When an amorphous ZrO₂/SiO₂ bilayer with both layers amorphous (int. 2) is calculated with TASK (remark: one small model of the interface; the same calculation in HSE06 missed its lab check), the ΔE_V, E_V(a-ZrO₂) − E_V(a-SiO₂) is 0.46 eV and the E_CBM(a-SiO₂) − E_CBM(a-ZrO₂) is 3.36 eV.

When formation of the Br⁺ fragment ion from gaseous AsHBr⁺ by neutral loss of AsH is calculated with ωB97M-V//ωB97X-D3(BJ) (remark: not checked against measurements), the ΔE of dissociation at 0 K is 5.52 eV.

We ran ωB97M-V//ωB97X-D3(BJ) on gaseous Ti(C5Me5)(OMe) (name: methoxo(pentamethylcyclopentadienyl)titanium) (remark: not checked against measurements; spin-contaminated) and found that its EA_v is 0.04 eV.

When an O atom (bonded to 2 In and 2 Zn; to 3 In without the defect; 2.44 Å from the defect) at an O vacancy holding two H (charge 0; as two H on metals; the missing O was bonded to 4 In; nearest metals In at 2.1 Å, In at 2.2 Å, In at 2.6 Å, In at 2.6 Å and In at 3.3 Å) in amorphous In-Ga-Zn oxide (In:Ga:Zn = 4:2:3) is calculated with DFT-r2SCAN (remark: not checked against measurements; a learned potential made the glass; with the core hole its sign may differ), the O 1s binding energy shift in the initial-state approximation, relative to the O mean in the pristine film is -0.16 eV and the initial-state ΔBE(O 1s) vs. the same atom without the defect is 0.01 eV.

When the aqueous cleavage of the Si-O bond of Si(OSiH3)(CH3)2-OSiH3 (a cluster model of a low-k organosilicate) by H3PO4 (3 further explicit waters, etchant at 1 mol/L, direct path with no adduct) is calculated with PBE0-D3(BJ)/SMD//B3LYP-D4 (remark: this method missed its lab check), the overall free-energy barrier ΔG‡ (25 °C, largest climb from the reactants or any earlier minimum) is 94.3 kJ/mol and the base-10 logarithm of the per-bond Eyring rate in s⁻¹ at 25 °C and an etchant concentration of 1 mol L⁻¹ is -3.7.

When the aqueous oxidation of the Si-Si bond of Si(SiH3)(PH2)(OH)-SiH3 (a cluster model of silicon with phosphorus) by peracetic acid (explicit solvation by 3 extra waters, 1 molar etchant, oxidation in more than one elementary step) is calculated with LC-ωPBE-D3(BJ)/SMD//B3LYP-D4 (remark: this method missed its lab check; the change with temperature is unreliable), the base-10 logarithm of the per-bond Eyring rate in s⁻¹ at 80 °C and an etchant concentration of 1 mol L⁻¹ is -4.5.

When Ti at the Σ13 (510)[001] symmetric tilt grain boundary in fcc Cu (substituting for Cu, 1.02 solute atoms per nm²) is calculated with r2SCAN + Landauer transport (remark: this method missed its lab check on pure metals' clean boundaries; what a magnetic solute adds depends strongly on the functional; the functionals differ on the solute's moment; may not be converged), the Δγ_GB (specific resistance change from the clean GB) is 0.123 fΩ m², the AR is 0.235 fΩ m², the average probability of electron reflection is 21.0 % and the Landauer–Büttiker conductance per unit area is 0.8919 ×10¹⁵ S/m².

When a vacuum-separated HfO₂ (011) slab containing 8 cation planes and constructed from the non-centrosymmetric orthorhombic structure (space group Pca2_1) (polar axis [001], HF-covered surfaces (1 HF/37 Å² each)) is calculated with r2SCAN+rVV10 (remark: not checked against measurements; includes the effect of the field from its faces' net charge; it may have no barrier to the lower form; only metastable), the slab energy in excess of the bulk crystal and free HF at 0 K, divided by the total area of both surfaces is 0.987 J m-2, the E − E_ref (ref.: bulk monoclinic P21/c with isolated HF at 0 K) is 330.9 meV per cation and the energy relative to the most stable structure found for this film is 29 meV per cation.

When a free-standing (110) film of 3 cation layers cut from zinc blende (F-43m) AlN (indices based on a 4.4 × 4.4 × 4.4 Å unit cell, bare surfaces) is calculated with r2SCAN+rVV10 (remark: not checked against measurements), the mean cation–N bond length for 3-coordinate N at the surface is 1.82 Å and the average Bader charge on surface N atoms bonded to 3 cations is -2.34 e.

When Ti-doped antipolar orthorhombic Pbca HfO₂ with 6.25% of the cation sites occupied by Ti (+3% biaxial strain relative to the polar phase's (001) plane, lowest-energy orientation for this phase, one Hf₃₀Ti₂O₆₄ SQS cell) is calculated with DFT (LDA) (remark: not checked against measurements), the total energy referenced to the monoclinic film is 92.4 meV per formula unit.

When the reaction HfCl4 → HfCl4* (between the inhibitors) at a full inhibitor layer of (dimethylamino)trimethylsilane (bound by SiMe3(NMe2) → SiC3H9* + C2H6N*; 1.3 per nm²) on clean C54-TiSi₂(001) (surface cell area 1.57 nm², p = 10 Pa) is calculated with transition-state theory on r2SCAN+rVV10 (remark: not checked against measurements; from a constrained structure, not a true saddle; the inhibitors move aside, over an unknown barrier; the slab has a lower form; the top may be a constrained point on the way into the layer; with estimated vibrations), the log10(net TOF / s⁻¹) at 150 °C, without competing reactions is 4.1, the log10(net TOF / s⁻¹) at 250 °C, without competing reactions is 4.0 and the log10(net TOF / s⁻¹) at 350 °C, without competing reactions is 3.5.

We ran ωB97M-V/SMD//B3LYP-D4 with no outer waters on [Mg(NO₃)(H₂O)₅]⁺(aq) (octahedral, singlet, ligand bound by 1 O; ligand, in any protonation state: nitrate) and found that its IAO charge on Mg is 1.66 e, its sum of IAO partial charges over the atoms of the NO₃ ligand is -0.88 e, its mean q_IAO per H₂O ligand is 0.04 e and its partial charge on the most positive H atom from intrinsic atomic orbital analysis is 0.437 e.